Calculations on TaSi₃C₂Ge₂ (P3m1) with DFT-PBEsol yield an E_form of 0.33 eV per atom. Calculations on Sr4H3F5 (P-43m) with PET-MAD-S 1.6 (machine-learned potential) yield an E_form of -2.92 eV per atom. With DFT-PBEsol, we obtain for Pt₃PdTi₄Si₄ (P4̄3m) an E_form of -0.90 eV per atom. With MACE-MPA-0 (machine-learned potential), we obtain for a 2D slab of Zr₂SSe₂Te (Pm) (1 monolayer) (remark: doubtful: it includes the strain energy of another functional's geometry) an E_form of -1.27 eV per atom. With SCAN, we obtain for Ni₈CoFe₃ (Pmmm) (remark: doubtful: it includes the strain energy of another functional's geometry) an E_form of -0.15 eV per atom. Calculations on BaTa2O6 (Pbam) with SevenNet-l3i5+D3(BJ) (machine-learned potential) yield an E_form of -3.04 eV per atom. With RPBE, we obtain for Ga₂Al₃YN₆ (Pmm2) (remark: doubtful: it includes the strain energy of another functional's geometry) an E_form of -0.73 eV per atom. With SevenNet-0 (machine-learned potential), we obtain for W₃VSi₈ (Immm) an E_form of -0.42 eV per atom. With rSCAN, we obtain for Cu₂SrO₂ (I4₁/amd) (remark: doubtful: it includes the strain energy of another functional's geometry) an E_form of -1.50 eV per atom. Calculations on GaAlNP (Pmn21) with DFT-PBEsol yield an E_form of -0.47 eV per atom. Calculations on Co₂GeSi (P2₁) with DFT-PBE (remark: doubtful: it includes the strain energy of another functional's geometry) yield an E_form of -0.25 eV per atom. Calculations on a 2D slab of YCI (C2/m) (1 monolayer) with SevenNet-0 (machine-learned potential) (remark: doubtful: it includes the strain energy of another functional's geometry) yield an E_form of -0.99 eV per atom. Calculations on BGaAlP₃ (Imm2) with DFT (r2SCAN) (remark: doubtful: it includes the strain energy of another functional's geometry) yield an E_form of -0.35 eV per atom. With DFT-PBEsol, we obtain for Ge9Sn2Si (Cm) an E_form of 0.05 eV per atom. Calculations on a 2D slab of ZrHf₄Se₁₀ (C2/m) (1 monolayer) with PBE+D3(BJ) yield an E_form of -1.23 eV per atom. Calculations on cubic elpasolite CrKRb₂F₆ with DFT-PBE yield an E_form of -2.82 eV per atom.